At the r²SCAN+rVV10 level, the short-circuited W(110)/Pca2_1-Hf0.5Zr0.5O2(001)/W(110) heterostructure (8 cation planes thick, ordered alloy, bcc W strained to fit the film, abrupt single-domain model, polarization counted from cubic fluorite, with 1/2 O removed and 1/2 N added for each outermost cation at its top interface, polarized away from the top interface, at the interface that the polarization points away from) (remark: not checked against measurements) shows an area-normalised count of contacts from film nitrogen to electrode tungsten of 11.4 per nm², a d_min(N_film–W_electrode) of 2.06 angstrom, a mean interfacial bond length between film N and electrode W of 2.15 angstrom, an area-normalised count of contacts from film oxygen to electrode tungsten of 10.1 per nm², a d_min(O_film–W_electrode) of 2.07 angstrom and a mean interfacial bond length between film O and electrode W of 2.14 angstrom.